formula  symmetry  case  functional  remark  result
wurtzite gallium mononitride  -  diffusion of the Sn_Ga-Vac_Ga complex, path: the lowest for long-range travel within one plane, charge -2  DFT (PBEsol)  not checked against measurements  activation energy for migration 2.30 eV
theta-aluminium oxide  -  Vac_Al–Vac_O, charge +1, spin 1, on the Al site with 4 O at a mean 1.77 Å and the O site with 3 Al at a mean 1.83 Å, about C1 symmetry, nucleus: Al with 4 O at 1.76 to 1.79 Å, 6.04 Å from the atom with the most spin  DD-PBE0 on HSE06 geometries  the isotropic part lacks core polarization  isotropic ²⁷Al HFCC -8.23 MHz; ²⁷Al anisotropic hyperfine constant b (A∥ = a + 2b) 0.41 MHz
insertion reaction SiCl(CH3)3 + SiCl2 → CH3Si(CH3)2SiCl3 in the gas phase  -  -  PBE0-D3(BJ)//ωB97X-D3(BJ)  -  reaction enthalpy ΔHr (298 K) -148.5 kJ/mol
CHCHCCH(ads) → CHCCHC(ads) + H(ads) on the Ru(10-11) surface  -  -  optB88-vdW//rev-vdW-DF2  not checked against measurements  reaction energy with each species adsorbed separately -0.21 eV
amorphous TiO2 with 4.1×10¹⁴ OH/cm²  -  reaction O-H* + Ru(EtCp)2 → O-Ru(EtCp)* + EtCpH (Ru(EtCp)2 = bis(ethylcyclopentadienyl)ruthenium) at a full inhibitor layer of acetylacetone (enol) (bound by Hacac + OH* → C5H7O2* + H2O; 2.0 per nm²), less one molecule per cell,, surface cell area 1.46 nm², p = 10 Pa  transition-state theory on r2SCAN+rVV10  not checked against measurements; one patch of a glass that a learned potential made; with estimated vibrations  log10(net TOF / s⁻¹) at 150 °C, without competing reactions -19.8; log10(net TOF / s⁻¹) at 250 °C, without competing reactions -16.3; log10(net TOF / s⁻¹) at 350 °C, without competing reactions -14.0
H/Si(100)-(2×1) with H-Si-Si-H dimers  -  etch step (*O)(*Si)(*SiH)SiF + HF(g) → (*Si)(*SiH)SiF2···*OH (HF adding across the Si-O back bond; O inserted in one of its back bonds), in-plane cell area of 1.18 nm²  transition-state theory on r2SCAN+rVV10  this method missed its lab check on barriers  log10 of the reaction rate per free site in s⁻¹ from the gas phase at 1 Torr and 25 °C -8.8; log10 of the reaction rate per free site in s⁻¹ from the gas phase at 1 Torr and 250 °C -3.9; log10 of the reaction rate per free site in s⁻¹ from the gas phase at 1 Torr and 600 °C -1.2; common logarithm of the rate coefficient in s⁻¹ for crossing the barrier from the adsorbed state at 25 °C -5.7; common logarithm of the rate coefficient in s⁻¹ for crossing the barrier from the adsorbed state at 250 °C 1.8; common logarithm of the rate coefficient in s⁻¹ for crossing the barrier from the adsorbed state at 600 °C 5.8
gaseous Mo(NH2)4  -  name: tetraamidomolybdenum  B2GP-PLYP-D3(BJ)//ωB97X-D3(BJ)  not checked against measurements  first vertical ionization energy 5.83 eV; AIE 5.74 eV
amorphous InGaZnO4  -  In atom (bonded to 5 O; 3.80 Å from the defect) at interstitial H (charge -1; as H on metal; nearest metals Zn at 1.7 Å, Ga at 1.7 Å, Ga at 3.1 Å, In at 3.4 Å and In at 3.4 Å)  HSE06 on r2SCAN geometries  such values missed their lab check, which had only other elements; a learned potential made the glass; usually not the lowest form at this charge; includes a lasting rearrangement of the glass  ¹¹⁵In quadrupolar coupling constant C_Q -164 MHz
hydroxylated monoclinic ZrO2 (-111) surface with a bridging OH density of 4.5 nm⁻²  -  reaction O-H* + MoO2Cl2 → O-MoO2Cl* + HCl at a full inhibitor layer of bis(dimethylamino)dimethylsilane (bound by SiMe2(NMe2)2 + H* → SiC4H12N* + C2H7N; 2.3 per nm²), less one molecule per cell,, surface cell area 1.33 nm², p = 10 Pa  transition-state theory on HSE06-D3(BJ)//r2SCAN+rVV10  not checked against measurements; from a constrained structure, not a true saddle; the true top may be higher; with estimated vibrations  log10(net TOF / s⁻¹) at 250 °C, without competing reactions 4.2; log10(net TOF / s⁻¹) at 400 °C, without competing reactions 4.2; log10(net TOF / s⁻¹) at 550 °C, without competing reactions 4.1
bcc-Mo(110)/rs-TiN(111)/bcc-Mo(110) with an N-terminated, 3-atomic-layer TiN film  -  from bottom to top, 10:9:10 cell coincidence, strain no more than 0.9%, close-packed rows aligned  LAK + Landauer transport  the same calculation in r2SCAN missed its lab check on sharp joins of pure metals; an idealized interface  areal resistance 2.44 fΩ m²; electron reflection coefficient R (mean) 72.9 %; Landauer–Büttiker conductance per unit area 0.2991 ×10¹⁵ S/m²
a regular O atom near the interface of amorphous HfO2 on amorphous InGaZnO4  -  1.4 Å into the amorphous InGaZnO4 from interface 1, total charge +1, reaction: O-H → H on another O, sought towards the channel's middle  HSE06 + transition-state theory with a kT/h prefactor  one path at one site in one model; the products have a lower arrangement; not checked against measurements  log10 kr (s⁻¹, ZPE-corrected, T = 125 °C) 10.8; log10 kr (s⁻¹, ZPE-corrected, T = 400 °C) 11.9
NaCl-type GaN with O substituting 6.25% of the anions, charge-balanced by vacancies on 2.08% of the cation sites  -  Ga47N45O3 periodic cell, no epitaxial constraint, relaxed lattice  r2SCAN+rVV10  not checked against measurements  a lattice parameter 4.209 Å
amorphous InZnO_x (In/Zn = 1/2)  -  O atom (bonded to 1 In and 3 Zn at 1.97 to 2.12 Å), non-defective cell, melt-quench realization 1  r2SCAN with semicore states  such values missed their lab check; a learned potential made the glass  C_Q (e²qQ/h) of ¹⁷O -1.80 MHz
pristine Mo(110)  -  reaction Hf(NMe2)4 → Hf(NMe2)3* + NMe2* (Hf(NMe2)4 = tetrakis(dimethylamido)hafnium) at a full inhibitor layer of acetylacetone (enol) (bound by Hacac → C5H7O2* + ½ H2; 3.3 per nm²), surface cell area 1.54 nm², p = 10 Pa  transition-state theory on rev-vdW-DF2//r2SCAN+rVV10  not checked against measurements; from a constrained structure, not a true saddle; the final products' energy is unknown; the inhibitors move aside, over an unknown barrier; with estimated vibrations  log10(net TOF / s⁻¹) at 150 °C, without competing reactions -58.4; log10(net TOF / s⁻¹) at 250 °C, without competing reactions -48.5; log10(net TOF / s⁻¹) at 350 °C, without competing reactions -41.7
the gas-phase dissociation Mo(CO)2(PF3)⁻ → Mo(CO)(PF3)⁻ + CO  -  -  ωB97M-V//ωB97X-D3(BJ)  not checked against measurements  energy change on dissociation at 0 K 2.36 eV
a Si vacancy near the interface of Si3N4 on Si(001)  -  9.3 Å into the Si from interface 2, at a site bonded to 4 Si  hybrid DFT (HSE06)  one site in one model; the defect moves or rebonds away from this site; this method missed its lab check  A_iso(29Si) of the atom with the highest spin population, q = -1 -268.8 MHz
single gas-phase pair of neutral Te and Re atoms  -  Φ = V/VC, with VC the bare-nucleus Coulomb repulsion, lowest electronic state found  scalar-relativistic r2SCAN  not checked against measurements; lacks spin-orbit coupling, which matters here  screening function Φ(R = 1.8 Å) 0.000235; screening function Φ(R = 2 Å) 2.28e-05; screening function Φ(R = 2.2 Å) -8.82e-05; screening function Φ(R = 2.4 Å) -0.000132
CH2C(O)CHC(CH2)O(ads) → CH2C(O)CHC(CH)O(ads) + H(ads) on the Rh(211) surface  -  -  harmonic transition-state theory on RPBE//rev-vdW-DF2  -  log10 of the forward rate coefficient in s⁻¹ at 200 °C 6.0; log10 of the forward rate coefficient in s⁻¹ at 300 °C 7.3; log10 of the forward rate coefficient in s⁻¹ at 400 °C 8.1; log10(k_rev/s⁻¹) at 300 °C, per site at unit coverages 7.2
the reaction Al(CH3)2* + WO2Cl2* → Al(CH3)2Cl* + WO2Cl* on W(110)  -  -  harmonic transition-state theory on r2SCAN+rVV10//rev-vdW-DF2  the same calculation in rev-vdW-DF2 missed its lab check on barriers; only an estimate, as no saddle converged  log10(k_rev/s⁻¹) at 300 °C, per site at unit coverages 8.1
bare Cu(111)  -  reaction HfI4 → HfI3* + I* at a full inhibitor layer of acetylacetone (enol) (bound by Hacac → C5H7O2* + ½ H2; 2.7 per nm²), 1.48 nm² cell  rev-vdW-DF2//r2SCAN+rVV10  not checked against measurements; from a constrained structure, not a true saddle; the inhibitors move aside, over an unknown barrier; the top may be a constrained point on the way into the layer  ΔE‡ relative to the separated reactants -0.16 eV; ΔETS, inhibited minus uninhibited surface, each at its best site 1.82 eV
clean TiN (100) facet  -  reaction HfCp2Cl2 → Hf(C5H5)2Cl* + Cl* (HfCp2Cl2 = dichlorobis(cyclopentadienyl)hafnium), supercell area of 1.16 nm²  r2SCAN+rVV10  -  Bader atomic charge of the Ti atom taking part in the reaction, at the transition state 1.77 e; Bader atomic charge of the N atom taking part in the reaction, at the transition state -1.75 e; Bader atomic charge of the Hf atom taking part in the reaction, at the transition state 1.85 e; Bader atomic charge of the Cl atom taking part in the reaction, at the transition state -0.74 e
proton bonded to O at the 180° domain wall on (010) in polar orthorhombic (Pca2₁) Hf0.5Zr0.5O2  -  tetragonal distortion in antiphase across a Pbca-like boundary, polar layers not offset, cation planes alternating along the c axis, net charge +1, defect at nonpolar parent coordinates (0.25, 0.75, 0.25), O site of coordination number 3, 53 Å² of boundary per defect, boundary motion with O traversing the cation plane  PBEsol on r2SCAN+rVV10 geometries  not checked against measurements  activation energy for motion of an equal area of pristine domain wall 0.729 eV
amorphous Si44N62H26 (a model of SiN:H at 20 at.% H concentration)  -  reaction Si-H + H2 → Si-H + H2 of one molecule with one Si-H bond, at one 1.47 Å bond picked for a low product, with the attacked Si bonded to 1 H and 3 N, and the leaving H to 1 Si, at the transition state  r2SCAN+rVV10  the glass is a bond-switching model; other bonds change too  q_Bader(attacked Si) 3.01 e; leaving H Bader charge -0.36 e; Bader charge of the molecule-derived attacking H -0.51 e; Bader charge q(H) of the transferred atom 0.08 e
gas-phase reaction Si(NHiPr)(NMe2)3 → Si(NH2)(NMe2)3 + propene  -  -  transition-state theory on r2SCAN-D4//PBE0-D3(BJ)  not checked against measurements  lg(k∞/s⁻¹) at T = 200 °C -18.4; lg(k∞/s⁻¹) at T = 300 °C -12.8; lg(k∞/s⁻¹) at T = 400 °C -8.9
reaction InH(NH2)(g) → InH(g) + NH2(g)  -  -  ωB97M-V//ωB97X-D3(BJ)  not checked against measurements  0 K bond dissociation energy 1.65 eV
a-InGaZnO (In:Ga:Zn = 4:2:3)  -  In atom (bonded to 5 O; to 6 O without the defect; 2.58 Å from the defect) at interstitial H (charge -1; as a hydroxyl; nearest metals Zn at 2.4 Å, In at 2.6 Å, In at 2.6 Å, In at 3.0 Å and In at 3.0 Å)  DFT (r2SCAN)  such values missed their lab check, which had only other elements; a learned potential made the glass; it may ionize in a larger cell; metals trap two of the electrons, and in HSE06 such forms are almost never as stable as charge +1; includes a lasting rearrangement of the glass  ¹¹⁵In quadrupolar coupling constant C_Q 173 MHz; asymmetry parameter η of the electric field gradient tensor 0.82
molybdenum nickel boride  Immm, no. 71  relaxed using the r2SCAN functional, a the shortest axis and c the longest  hybrid DFT (HSE06)  -  average carrier speed at the Fermi level 4.95 ×10⁵ m/s
Pt(MeCp)Me3 adsorbed on a free monolayer of MoS2  -  molecular adsorbate, areal density 0.72 nm⁻²  r2SCAN+rVV10  -  E_def,surf 0.00 eV; adsorbate distortion energy 0.01 eV; interaction energy of the strained adsorbate and surface in the distortion/interaction analysis -0.56 eV; nonlocal dispersion contribution to the adsorption energy -0.47 eV
reaction Ir(PF3)2(g) → Ir(PF3)(g) + PF3(g)  -  -  ωB97M-V//ωB97X-D3(BJ)  not checked against measurements  0 K bond dissociation energy 1.35 eV
a-Sc2O3  -  one H2O molecule  r2SCAN on r2SCAN+rVV10 geometries  not checked against measurements; a learned potential made the glass; for the intact gas, which may also react with the glass  E_sol (most stable site, vs. free gas, < 0 if bound, median of 5 cells) 0.09 eV
the reaction BH2OC(CF3)(CHC(CF3)(O))* → BHOC(CF3)(CHC(CF3)(O))* + H* on Ir(111)  -  -  harmonic transition-state theory on r2SCAN+rVV10//rev-vdW-DF2  the same calculation in rev-vdW-DF2 missed its lab check on barriers; the saddle has no imaginary mode on a rigid slab; the barrier may be too low, as DFT didn't follow the whole path; the barrier may be far too high, as the path may not begin at the reactant's lowest pose  log10(k_rev/s⁻¹) at 300 °C, per site at unit coverages 5.6; base-10 logarithm of the reactive sticking coefficient at 300 °C 0.0
TaCl5 adsorbed on hydroxylated bixbyite Y2O3(111), with 3.1 bridging OH per nm²  -  coverage 0.52 per nm², reacted: split into TaCl4 (on O and Y) and Cl (on Y), 1 Ta-Cl bond opened  HSE06-D3//r2SCAN+rVV10  not checked against measurements; other products may be lower  reactive adsorption energy from the gas (negative if exothermic) -5.08 eV